We ran r²SCAN on CaAu2 [I4/mmm] and found that its net moment is 0.00 μB per atom.

When PtSc$_6$Cl$_{10}$ [C2/m] is calculated with r2SCAN+rVV10, the net moment is 0.07 μB per atom.

When NaLi3TiO4 [I4/m] is calculated with r2SCAN+rVV10, the net moment is 0.00 μB per atom.

When CdSiO$_3$ [R$\bar{3}$] is calculated with HSE06, the net moment is 0.00 μB per atom.